Crystal & Symmetry & Method & Remark & Energy relative to the composition-weighted average of Cs2ZnF5 and Cs2ZnCl5 in their P4/mmm forms [meV/atom] \\
\hline
Cs2ZnCl3F2 & Amm2 & PBEsol & doubtful: the cell and its end members may not have kept one structure & -0.149 \\